Calculated properties

r2SCAN meta-GGA predicts that the rhombohedral Ba$_{2}$Rh$_{2}$Zn(11$\bar{2}$0) surface (No. 166) (6.7-Å-thick slab) has a surface energy of 0.65 J/m².
r2SCAN meta-GGA gives a neutral Ca interstitial in CaPtPdAl2 (P4/nmm) (30-atom cell) a density of electronic states g(E) within roughly 0.4 eV on either side of the Fermi level of 0.418 states/eV per atom.
r²SCAN+D3(BJ) gives a two-dimensional (2D) nanosheet of monoclinic TlCl$_{2}$Br (No. 8) (number of layers: 2) (remark: doubtful) an ionization energy of 7.54 eV.
r2SCAN meta-GGA predicts that the (110) surface of MgPtIn (I4mm) (14.7 Å film) has a surface energy of 0.75 J/m².
SOGGA11 predicts that the Cr$_{Sn}$ defect in ilmenite-type zinc metastannate (No. 148) (substitution level 1/8) (remark: doubtful: it includes the strain energy of another functional's geometry) has a substitutional energy of 0.09 eV.
DFT (PBEsol) predicts that C15 TiCo$_{2}$ (No. 227) has a total magnetic moment per atom of 0.00 μB per atom.
MACE-MPA-0+D3(BJ) (machine-learned potential) predicts that tetragonal rubidium hexachlorozirconate (No. 87) has an arithmetic mean of the Voigt and Reuss shear moduli of 5.69 GPa, a polycrystalline Young's modulus (Hill) of 15.16 GPa, an elastic modulus C$_{11}$ of 23.56 GPa, an elastic modulus C$_{12}$ of 6.75 GPa, an elastic modulus C$_{13}$ of 13.46 GPa and an elastic modulus C$_{33}$ of 22.65 GPa.
r2SCAN meta-GGA predicts that the La$_{Y}$ defect in hexagonal Y$_{3}$Sc$_{2}$Sb$_{3}$ (No. 193) (16.7% La substitution) has a lattice constant a of 8.829 Å, a lattice parameter c of 6.180 Å, a ⟨d$_{NN}$⟩ (dopant site, 15-fold coordination) of 3.593 Å and a change in average atomic volume of 2.237 %.
HSE06 hybrid DFT gives the neutral V$_{Zr}$ defect in hexagonal Zr$_{2}$RuGa$_{3}$ (No. 194) (36-atom supercell, referenced to the pure elements) (remark: doubtful: it includes the strain energy of another functional's geometry) a formation energy of 2.11 eV.
DFT (PBEsol) predicts that the rhombohedral ordered Mg$_{0.5}$Cd$_{0.5}$Te(11$\bar{2}$0) surface (No. 160) (11.4-Å-thick slab) has an electron affinity (EA) of 3.71 eV.
r2SCAN meta-GGA gives a neutral Ag-on-Mg antisite in MgY2Ag5 (I4/mmm) (32-atom cell) a density of electronic states g(E) within roughly 0.4 eV on either side of the Fermi level of 0.484 states/eV per atom.
r2SCAN meta-GGA predicts that a V_Mn^× center in Rh6MnNb (P4/mmm, No. 123) (32-site supercell) has a density of electronic states g(E) within roughly 0.4 eV on either side of the Fermi level of 0.917 states/eV per atom, a spin polarization around the Fermi energy of 7.96 %, a net μ$_{spin}$ per cell of 11.83 Bohr magnetons and a maximum site-projected spin moment of 3.980 Bohr magnetons.